Computed values

vdW-DF-C09 gives orthorhombic Ag$_{3}$Sn (under biaxial strain of -1% in the (100) plane) a N(E) within ~0.2 eV of E$_{F}$ of 0.275 states/eV per atom.

optPBE-vdW predicts that Ca$_{3}$SnF$_{2}$ (Cmcm, orthorhombic) (P = 1 GPa) has a strong-absorption edge at α = 10 × 10⁴ cm⁻¹ of 1.423 eV, a R at 589 nm of 42.61 %, a refractive index n (λ = 589 nm) of 2.811, a k at 589 nm of 2.252, a refractive index n (λ = 193 nm) of 0.684 and a k at 193 nm of 1.188.

r2SCAN predicts that LaY$_{2}$RhPd$_{2}$Al$_{3}$ (Amm2, orthorhombic) has a N(E) within ~0.2 eV of E$_{F}$ of 0.661 states/eV per atom.

HSE06 gives SnTiSe$_{2}$Te$_{2}$ (P3m1, trigonal) (P = 1.5 GPa) a theoretical band-gap energy of 0.00 eV.

r2SCAN predicts that tetragonal rutile VO$_{2}$ (+4.5% shear, axes [001] and [100]) has a N(E) within ~0.2 eV of E$_{F}$ of 0.459 states/eV per atom, a spin polarization near the Fermi level of 100 %, a highest spin moment of any atom of 0.952 Bohr magnetons, an elastic strain energy of 8.063 meV per atom and a τ$_{shear}$ of 5.805 GPa.

r2SCAN+SOC predicts that MnAs2O6 (P-31m) has a highest spin moment of any atom of 4.589 Bohr magnetons and a maximum absolute local orbital moment of 0.001 Bohr magnetons.

rev-vdW-DF2 gives AuF$_{3}$ (C2/m, monoclinic) (at the lattice parameters of CuF$_{3}$) (remark: doubtful: a missing or small moment may come from starting with too little spin, or none) a refractive index n (λ = 193 nm) of 1.122 and a k at 193 nm of 0.648.

LDA gives BiSbS$_{3}$ (C2/m, monoclinic) (remark: doubtful: it includes the strain energy of another functional's geometry) a ΔH$_{f}$ of 0.04 eV per atom.